First-principles data

At the MGGAC level, Ni2LaSbN (100) (space group Cmcm) (thickness t = 7.5 Å) shows a calculated bandgap of 0.00 eV.
According to GGA-PBEsol, Ga3PdPt2Mg3 (10-10) (space group P-62m) (thickness t = 6.0 Å) has an E_surf of 1.39 J m-2.
At the r²SCAN+D3(BJ) level, MoTi3C4 (010) (space group C2/m) (thickness t = 7.6 Å) shows a mean density of states in a window of roughly ±0.2 eV centred on E_F of 0.345 states/eV per atom.
According to r²SCAN, a neutral missing oxygen atom (next to 3 Fe and 1 Mn) in Fe4MnCuO8 (space group F-43m) (28 atoms per supercell) has a mean radial shift ⟨Δr⟩ of the defect's first neighbours (negative if inward) of 0.061 Å and a largest displacement magnitude among host-lattice atoms of 0.076 Å.
According to GGA-PBEsol, MoNb2 (space group I4/mmm) has a formation enthalpy of -0.10 eV per atom.
According to r²SCAN, Sn2NiPd (11-20) (space group P-3m1) (thickness t = 8.0 Å) has a mean distance to the closest neighbouring atom of 2.564 Å, a height difference between the highest and lowest nuclei in the film of 5.942 Å and a shortest nearest-neighbor distance of 2.520 Å.
At the GGA-PBEsol level, a neutral missing sulfur atom in PtY4Se2S (space group P2/m) (32 atoms per supercell) shows a mean density of states in a window of roughly ±0.4 eV centred on E_F of 0.591 states/eV per atom.
At the HSE level, Ag8Ni (110) (space group I4/mmm) (thickness t = 6.0 Å) (remark: doubtful: it includes the strain energy of another functional's geometry) shows an E_surf of 0.83 J m-2.
At the GGA-PBEsol level, a selenium substitutional on nitrogen in ε-tricobalt nitride (sublattice concentration 1/6) shows a substitution energy of 3.36 eV.
At the HSE level, a tantalum substitutional on molybdenum in A15 SnMo3 (sublattice concentration 1/24) shows a mean density of states in a window of roughly ±0.4 eV centred on E_F of 0.459 states/eV per atom.
According to HSE, ordered Ga0.5Al0.5Bi (110) (space group I-42d) (thickness t = 4.5 Å) has a calculated bandgap of 1.35 eV.
According to HSE, Sn3GaPt2Ca2 (010) (space group Cm) (thickness t = 6.6 Å) (remark: doubtful: it includes the strain energy of another functional's geometry) has an E_surf of 0.93 J m-2.